Computed values

Formula & Symmetry & Case & Theory & Remark & Cell volume per atom [Å³ per atom] \\
\hline
Sn$_{5}$Ge$_{4}$Si$_{3}$ & P3m1 & - & PET-OMat-S (machine-learned potential) & - & 27.9 \\
RhAg$_{4}$ & I4/m & uniaxial strain ε = -2.4% along [001] & HSE06 & - & 16.7 \\
InGaTeS$_{2}$ & Cmc2$_{1}$ & - & BEEF-vdW & - & 27.9 \\
Au2In3Sb & R3m & - & r2SCAN & - & 24.4 \\
AgCoP & P4/nmm & - & LDA & doubtful & 13.1 \\
Cr$_{2}$S$_{3}$Se & P3m1 & external pressure of 2 GPa & rVV10 & - & 16.8 \\
GaAlB2P4 & Pm & - & PET-OMat-S (machine-learned potential) & - & 16.1 \\
barium aluminum sulfide & I422 & - & PBEsol & - & 24.7 \\